Computed values

A surface Rh atom (bonded to 9 Rh, and to Cl of the adsorbate; level with the adsorbate-free surface's top heavy atom; one of 4 alike) beside the adsorbed product of the step TaCl5 → TaCl4* + Cl* on Rh(111) (clean surface) (surface coverage 1.01 nm⁻²) was studied in r2SCAN+rVV10 (remark: the product may have lower forms), where its min. Rh-Rh bond distance equals 2.61 Å, its longest Rh–Rh bond equals 2.74 Å and its surface–adsorbate Rh–Cl bond length equals 2.43 Å.